Computed values

| compound | symmetry | system | theory | remark | surface energy [J/m²] |
|---|---|---|---|---|---|
| LiNi2P2 | I4/mmm | (1 0 0)-oriented surface, NM calculation | PBE | - | 0.98 |
| Ba2La3Ac3In8 | Pm-3m | (2 1 0)-oriented surface | r²SCAN+rVV10 | - | 0.88 |
| Li2BaI4 | I422 | (1 0 0)-oriented surface | r²SCAN+rVV10 | - | 0.20 |
| zinc-blende BeSe | F-43m | (110) surface | r²SCAN+rVV10 | - | 0.72 |
| Y2NiRu | Pm-3m | (100) surface | r²SCAN | - | 1.80 |
| NaHf2Pd2 | I4/mmm | (0 0 1)-oriented surface | r²SCAN | - | 0.50 |
| L21 Ni2HfAl | - | (1 1 0)-oriented surface, NM calculation | r²SCAN | - | 1.90 |
| ZrIr | Pm-3m | (211) surface | PBE | perhaps lowered by a distortion | 1.42 |
| rock-salt LaSb | Fm-3m | (1 0 0)-oriented surface | r²SCAN | - | 0.54 |
| Y2ZrSb2 | I4/mmm | (001) surface | r²SCAN+rVV10 | - | 0.76 |
| Chevrel-phase PbMo6S8 | - | (21-31)-oriented surface | r²SCAN | - | 0.53 |
| ThPa9 | P4/nmm | (0 0 1)-oriented surface | r²SCAN | - | 1.07 |
| NiPtGe | P-62m | (11-21)-oriented surface, NM calculation | r²SCAN | - | 1.34 |
| ThRhGe3 | I4mm | (110) surface | r²SCAN+rVV10 | - | 1.34 |
| RhPtGe | Pnma | (0 1 2)-oriented surface | r²SCAN | - | 1.59 |
| ThRh3 | Pm-3m | (1 1 1)-oriented surface | PBE | - | 1.62 |
| AcPt2Pb2 | P4/nmm | (1 1 2)-oriented surface | r²SCAN | - | 0.64 |
| B2 IrAl | Pm-3m | (2 1 1)-oriented surface | r²SCAN | - | 2.38 |
| TiAs2 | Pnnm | (100) surface | r²SCAN | - | 0.92 |
| demicheleite-(Br) (BiSBr) | - | (0 0 1)-oriented surface | r²SCAN+rVV10 | - | 0.33 |
| NiSe2 | P2/m | (100) surface, no spin | r²SCAN+rVV10 | - | 0.63 |
| AcIr3B | Pm-3m | (1 0 0)-oriented surface, a different cut | r²SCAN+rVV10 | - | 2.09 |
| Li2BaTh3Ge4 | R-3m | (0001)-oriented surface | r²SCAN | - | 0.70 |
| BaSi2 | P6/mmm | (0001)-oriented surface, a different cut | PBE | - | 0.84 |